First-principles data

Compound; Method; Remark; Hole barrier [eV]
Pd3Ta deposited on amorphous Al2O3; r2SCAN with HSE06 band edges; "a learned potential made the glass; doubtful"; 3.839
P-6m2 LiPd(0001) on R-3m Bi2Se3(0001); r2SCAN+rVV10 with HSE06 band edges; this method failed a lab check: a barrier's change between two metals on one substrate; 1.46
Zr3Ca deposited on amorphous HfO2; r2SCAN with HSE06 band edges; "a learned potential made the glass; doubtful"; 4.59
amorphous Hf0.7B0.3O1.85 on GaN; r2SCAN with hybrid band edges; a learned potential made the glass; 1.126
crystalline ScTiN2 on amorphous HfO2 with 2 O/nm² between them; r2SCAN with HSE06 band edges; "a learned potential made the glass; doubtful"; 3.799
Mo3V on amorphous Al2O3; r2SCAN with HSE06 band edges; "a learned potential made the glass; doubtful"; 4.352
crystalline Ti3MoN4 deposited on amorphous ZrO2, interfacial oxygen 2 nm⁻²; r2SCAN with HSE06 band edges; "a learned potential made the glass; doubtful"; 3.76
crystalline Ni deposited on amorphous HfSiO4, interfacial oxygen 7 nm⁻²; r2SCAN with HSE06 band edges; "a learned potential made the glass; doubtful"; 2.398
amorphous Hf0.5Nb0.5O1.37N0.59 on GaN; r2SCAN with hybrid band edges; a learned potential made the glass; 0.13
crystalline Nb deposited on amorphous HfSiO4, interfacial oxygen 7 nm⁻²; r2SCAN with HSE06 band edges; "a learned potential made the glass; doubtful"; 4.473
In3Tc deposited on amorphous HfO2; r2SCAN with HSE06 band edges; "a learned potential made the glass; doubtful"; 3.996
crystalline Ti3YN4 deposited on amorphous HfO2, interfacial oxygen 7 nm⁻²; r2SCAN with HSE06 band edges; "a learned potential made the glass; doubtful"; 2.671